Simulation summary

Q: What does PBEsol give for the (11-20) YNaSSe surface (R3m) (4.0 Å slab)?
A: The surface energy is 0.66 J/m2.

Q: What does HSE06 give for Nb2O3 (niobium(III) oxide) (R-3)?
A: The calculated band gap is 0.60 eV.

Task: estimate the OFR2 result for Mg4YAg (Pmma) (remark: doubtful: it includes the strain energy of another functional's geometry).
Answer: formation energy -0.13 eV/atom

Q: What does r2SCAN give for the (110) surface plane of CoPS (cobalt phosphosulfide) (P21/c) (11.3 Å slab)?
A: The electron affinity is 4.91 eV.

Q: What does PET-OMat-S (machine-learned potential) give for Cd2BaLi2SiGe (C2/m)?
A: The transverse speed of sound in a polycrystal is 2.255 km/s and the elastic Debye temperature is 261.7 K.

Task: estimate the LDA result for the (110) GaInNAs surface (Pmc21) (6.6 Å slab).
Answer: electron affinity 4.42 eV

Task: estimate the HSEsol+SOC result for the (110) GaRuMg surface (I4mm) (13.5 Å slab).
Answer: density of states within about 0.2 eV of the Fermi level 0.331 states/eV per atom

Q: What does HSE06 give for the (101) Ir2Ti2Mg surface (P4/mbm) (10.9 Å slab)?
A: The work function is 3.73 eV.

Q: What does rVV10 give for a 2D slab of AlCl3 (aluminium chloride) (R-3) (4-layer slab)?
A: The cleavage energy is 0.26 J/m2.

Q: What does HSE06 give for a (110)-oriented slab of In4ZnCa5 (about 8 Å thick, with cadmium in place of the outermost indium)?
A: The calculated band gap is 0.00 eV.

Task: estimate the HSEsol result for the (010) Ga2InAsSb2 surface (Cm) (4.3 Å slab).
Answer: calculated smallest direct gap 1.929 eV

Task: estimate the r2SCAN+rVV10 result for substitutional Pb on the Fe site (Pb_Fe) in FeVO4 (ferric vanadate) (Pnc2) (1 in every 4 substituted) (remark: not the ground state; doubtful: it includes the strain energy of another functional's geometry).
Answer: substitution energy 2.10 eV